Relaxed structures from a DFT study of the reaction SiH3N(CH3)2* → N(CH3)2* + SiH3* on Si-terminated tetragonal MoSi2(112) precovered with 3.6 (Cp) per nm²

They can include metastable forms and reference structures, such as a clean host or a free molecule. Learned potentials proposed many of the starting structures, and made any amorphous part.

A slab (C30H30Mo32Si80), relaxed in rev-vdW-DF2 with the first 64 atoms held:
172
Lattice="12.8556 0 0 -0.0108 12.8556 0 0 0 27.5" pbc="T T F"
Si 0.033 0.033 6
Si 6.461 0.033 6
Si 3.244 3.247 6
Si 9.672 3.247 6
Si 0.028 6.461 6
Si 6.456 6.461 6
Si 3.239 9.675 6
Si 9.667 9.675 6
Si 4.03 0.817 6.673
Si 10.458 0.817 6.673
Si 0.814 4.031 6.673
Si 7.242 4.031 6.673
Si 4.025 7.245 6.673
Si 10.453 7.245 6.673
Si 0.808 10.459 6.673
Si 7.236 10.459 6.673
Mo 1.63 1.631 7.321
Mo 8.058 1.631 7.321
Mo 4.841 4.845 7.321
Mo 11.269 4.845 7.321
Mo 1.624 8.059 7.321
Mo 8.052 8.059 7.321
Mo 4.836 11.273 7.321
Mo 11.263 11.273 7.321
Si 5.657 2.445 7.968
Si 12.085 2.445 7.968
Si 2.44 5.659 7.968
Si 8.868 5.659 7.968
Si 5.652 8.873 7.968
Si 12.079 8.873 7.968
Si 2.435 12.087 7.968
Si 8.863 12.087 7.968
Si 0.015 0.015 8.641
Si 6.443 0.015 8.641
Si 3.226 3.229 8.641
Si 9.654 3.229 8.641
Si 0.01 6.443 8.641
Si 6.438 6.443 8.641
Si 3.221 9.657 8.641
Si 9.649 9.657 8.641
Mo 4.042 0.829 9.289
Mo 10.47 0.829 9.289
Mo 0.826 4.043 9.289
Mo 7.253 4.043 9.289
Mo 4.037 7.257 9.289
Mo 10.465 7.257 9.289
Mo 0.82 10.471 9.289
Mo 7.248 10.471 9.289
Si 1.642 1.643 9.937
Si 8.069 1.643 9.937
Si 4.853 4.857 9.937
Si 11.281 4.857 9.937
Si 1.636 8.071 9.937
Si 8.064 8.071 9.937
Si 4.847 11.285 9.937
Si 11.275 11.285 9.937
Si 5.639 2.427 10.609
Si 12.066 2.427 10.609
Si 2.422 5.641 10.609
Si 8.85 5.641 10.609
Si 5.633 8.855 10.609
Si 12.061 8.855 10.609
Si 2.417 12.069 10.609
Si 8.845 12.069 10.609
Mo 6.445 0.019 11.242
Mo 3.223 3.23 11.244
Mo 0.02 0.017 11.258
Mo 9.658 3.227 11.261
Mo 0.008 6.447 11.253
Mo 6.433 6.439 11.254
Mo 3.217 9.658 11.252
Mo 9.649 9.661 11.264
Si 4.033 0.803 11.84
Si 0.809 4.024 11.843
Si 10.449 0.815 11.87
Si 7.239 4.021 11.867
Si 4.023 7.235 11.861
Si 10.449 7.246 11.869
Si 0.803 10.454 11.871
Si 7.239 10.453 11.873
Si 1.622 1.634 12.718
Si 11.251 4.862 12.75
Si 1.615 8.06 12.745
Si 8.065 1.653 12.767
Si 4.839 4.857 12.76
Si 8.055 8.067 12.762
Si 4.856 11.273 12.759
Si 11.259 11.279 12.766
Mo 5.615 2.413 13.131
Mo 2.398 5.63 13.141
Mo 8.83 5.632 13.128
Mo 5.624 8.839 13.126
Mo 8.832 12.068 13.144
Mo 12.053 2.41 13.159
Mo 12.054 8.857 13.15
Mo 2.413 12.044 13.156
Si 0.031 0.016 13.841
Si 6.478 0.084 13.834
Si 3.217 3.278 13.842
Si 6.453 6.498 13.844
Si 3.234 9.659 13.82
Si 9.658 3.27 13.867
Si 12.842 6.519 13.867
Si 9.646 9.72 13.87
Si 3.903 0.868 14.287
Si 0.681 4.095 14.292
Si 10.302 7.315 14.447
Si 10.406 0.795 14.481
Si 7.038 4.125 14.466
Si 3.923 7.252 14.459
Si 0.783 10.425 14.507
Si 7.005 10.592 14.479
H 4.307 5.785 16.289
C 10.652 0.777 16.416
H 7.646 2.884 16.368
C 6.987 3.775 16.385
H 10.766 4.919 16.358
C 4.027 6.855 16.36
C 10.235 7.143 16.396
H 5.841 9.784 16.429
C 1.118 10.333 16.436
C 6.633 10.552 16.408
H 4.966 2.714 16.513
H 3.376 10.646 16.488
H 12.841 1.393 16.555
H 9.144 7.087 16.555
H 1.098 9.237 16.569
H 10.727 12.549 16.606
C 11.005 5.916 16.725
H 5.285 12.372 16.687
C 11.813 1.591 16.848
H 1.794 6.625 16.759
C 2.397 10.963 16.842
C 5.635 3.465 16.93
H 6.069 7.684 16.9
H 8.473 1.047 16.988
C 6.187 11.842 16.991
C 9.49 1.424 17.071
C 2.736 7.078 17.063
C 5.004 7.665 17.12
C 10.932 8.221 17.124
H 8.398 9.272 17.066
H 10.606 9.257 17.125
H 8.499 5.256 17.215
C 7.833 10.191 17.202
H 11.886 10.845 17.198
C 0.094 11.066 17.225
C 7.504 4.829 17.291
C 12.063 6.27 17.515
C 11.369 2.604 17.644
C 2.142 11.962 17.732
C 9.93 2.502 17.784
C 12.014 7.695 17.767
H 12.831 5.596 17.894
C 5.405 4.258 18.013
C 0.712 12.022 17.973
C 7.046 12.195 17.989
H 11.986 3.375 18.103
C 2.951 7.94 18.097
C 4.354 8.31 18.13
C 8.078 11.178 18.11
C 6.564 5.106 18.236
H 2.886 12.607 18.202
H 9.308 3.185 18.362
H 12.727 8.252 18.373
H 6.981 0.229 18.614
H 4.498 4.271 18.619
H 0.218 12.728 18.64
H 2.199 8.322 18.788
H 4.802 9 18.846
H 8.9 11.205 18.826
H 6.653 5.841 19.035
